Computed values

With B2GP-PLYP-D3(BJ)//ωB97X-D3(BJ), we obtain for the gas-phase dissociative ionization e⁻ + tBuI → CH3CICH3 + CH3⁺ + 2 e⁻ (parent molecule: tert-butyl iodide) (remark: this method's mean absolute error is over its lab check's limit) a reaction threshold energy from thermochemistry at 0 K of 13.38 eV.

With PBE0-D3(BJ)//ωB97X-D3(BJ), we obtain for the gas-phase dissociative ionization e⁻ + SeBr2 → SeBr + Br⁺ + 2 e⁻ (remark: not checked against measurements) a reaction threshold energy from thermochemistry at 0 K of 13.80 eV.

Calculations on the gas-phase dissociative electron attachment e⁻ + CHF=CF → C2F2⁻ + H (parent molecule: 1,2-difluorovinyl radical) with CCSD(T)//ωB97X-D3(BJ) (remark: not checked against measurements) yield a reaction threshold energy from thermochemistry at 0 K of 2.08 eV.

Calculations on the gas-phase dissociative ionization e⁻ + Si(NH2)(OMe)2 → Si(OMe)2⁺ + NH2 + 2 e⁻ with B2GP-PLYP-D3(BJ)//ωB97X-D3(BJ) (remark: not checked against measurements) yield a reaction threshold energy from thermochemistry at 0 K of 10.87 eV.

Calculations on the gas-phase ion-pair formation e⁻ + Ti(NEt2)2 → Ti(NEt2)⁻ + NEt2⁺ (rearranged) + e⁻ with PBE0-D3(BJ)//ωB97X-D3(BJ) (remark: not checked against measurements) yield a reaction threshold energy from thermochemistry at 0 K of 8.07 eV.

With B2GP-PLYP-D3(BJ)//ωB97X-D3(BJ), we obtain for the gas-phase ion-pair formation e⁻ + 1-C4F8 → C2F5⁺ + C2F3⁻ + e⁻ (parent molecule: octafluoro-1-butene) (remark: not checked against measurements) a reaction threshold energy from thermochemistry at 0 K of 11.47 eV.

Calculations on the gas-phase dissociative ionization e⁻ + Sn(vinyl) → Sn + C2H3⁺ + 2 e⁻ with B2GP-PLYP-D3(BJ)//ωB97X-D3(BJ) (remark: not checked against measurements; an atom's spin-orbit lowering may be too small) yield a reaction threshold energy from thermochemistry at 0 K of 11.27 eV.

With PBE0-D3(BJ)//ωB97X-D3(BJ), we obtain for the gas-phase dissociative ionization e⁻ + WSF2 → WSF + F⁺ + 2 e⁻ (remark: not checked against measurements) a reaction threshold energy from thermochemistry at 0 K of 23.26 eV.

With r²SCAN-D4//ωB97X-D3(BJ), we obtain for the gas-phase ion-pair dissociation e⁻ + RuS2 → RuS⁺ + S⁻ + e⁻ (remark: not checked against measurements; a ground state's spin is unsure) a reaction threshold energy from thermochemistry at 0 K of 10.23 eV.

Calculations on the gas-phase ion-pair formation e⁻ + HBr → Br⁻ + H⁺ + e⁻ with PBE0-D3(BJ)//ωB97X-D3(BJ) (remark: not checked against measurements) yield a reaction threshold energy from thermochemistry at 0 K of 13.99 eV.

With B2GP-PLYP-D3(BJ)//ωB97X-D3(BJ), we obtain for the gas-phase dissociative ionization e⁻ + WCl5(OH2) → WCl4(OH2) + Cl⁺ + 2 e⁻ (remark: not checked against measurements) a reaction threshold energy from thermochemistry at 0 K of 15.68 eV.

With B2GP-PLYP-D3(BJ)//ωB97X-D3(BJ), we obtain for the gas-phase dissociative ionization e⁻ + Co(NH2) → Co⁺ + NH2 + 2 e⁻ (remark: not checked against measurements) a reaction threshold energy from thermochemistry at 0 K of 9.72 eV.

Calculations on the gas-phase dissociative electron attachment e⁻ + C3F8 → i-C3F7 + F⁻ (parent molecule: octafluoropropane) with PBE0-D3(BJ)//ωB97X-D3(BJ) (remark: not checked against measurements) yield a reaction threshold energy from thermochemistry at 0 K of 1.58 eV.

Calculations on the gas-phase ion-pair formation e⁻ + TeI2 → TeI⁺ + I⁻ + e⁻ with ωB97M-V//ωB97X-D3(BJ) (remark: not checked against measurements) yield a reaction threshold energy from thermochemistry at 0 K of 6.94 eV.

With PBE0-D3(BJ)//ωB97X-D3(BJ), we obtain for the gas-phase dissociative electron attachment e⁻ + AlMe(acac) → AlMe + acac⁻ (acac: acetylacetonato) (remark: not checked against measurements) a reaction threshold energy from thermochemistry at 0 K of 1.42 eV.

With B2GP-PLYP-D3(BJ)//ωB97X-D3(BJ), we obtain for gas-phase NH2⁺ formation via e⁻ + InCl(NH2)2 → InCl(NH2) + NH2⁺ + 2e⁻ (remark: not checked against measurements) a reaction threshold energy from thermochemistry at 0 K of 14.03 eV.